Calculated properties

1. Ti₂BaKO₆ in Fm3̄m, cubic: HSE06 net magnetic moment 0.10 μB/atom
2. Mo₈W in I4/mmm, tetragonal, +3.6% (100) biaxial strain: PET-MAD-S 1.6 (machine-learned potential) lowest optical phonon at the zone centre (negative if imaginary) 94.02 cm⁻¹
3. AlCuMo₂ in P4/mmm, tetragonal: PET-OMat-S (machine-learned potential) volume 14.6 Å³/atom
4. Ca₄PNBr₂ in P2/m, monoclinic: PET-OMAD-S (machine-learned potential) volume 23.0 Å³/atom